First-principles data

- α-cristobalite SiO2(101) with 4.9 single silanols per nm², gain peak (mostly the O-H stretch of OH bonded to Si) in the infrared difference spectrum (after less before, reacting groups only, field normal to the surface, 20 cm-1 line width) of the step O-HfI3* + H → O-HfI2* + HI (earlier: HfI4 binds at O-H and loses I as HI), 1.6 nm² cell: r2SCAN+rVV10 (remark: such values missed their lab check in r2SCAN+rVV10; the product may have lower forms) vibrational frequency in the harmonic approximation 3817 cm-1